Simulation summary

Calculations on Ra3Er4O9 in R-3, no. 148 with DFT (r2SCAN) yield a density of 9.11 g/cm³ and a decomposition energy ΔE_d (compound minus competing phases) of -40 meV atom⁻¹.
With DFT (r2SCAN), we obtain for Ba2SrPb2O7 in Cc, no. 9 a density of 7.44 g/cm³, a decomposition energy ΔE_d (compound minus competing phases) of 14 meV atom⁻¹ and an energy of cohesion of 4.71 eV/atom.